Simulation summary

[r2SCAN+rVV10] Pt(111)/w-Al0.67Sc0.33N(0001)/Pt(111) capacitor in short circuit, 8 cation planes thick, ordered alloy with zigzag chains of the rarer cation, fcc Pt strained to fit the film, abrupt single-domain model, polarized from bottom to top, with one N vacancy in the layer of cation plane 5 from the bottom, one per 55 Å², neutral cell, planes counted from the interface that the polarization points away from (remark: not checked against measurements): average cation Bader charge in cation layer 7 = 2.22 e, average cation Bader charge in cation layer 8 = 2.18 e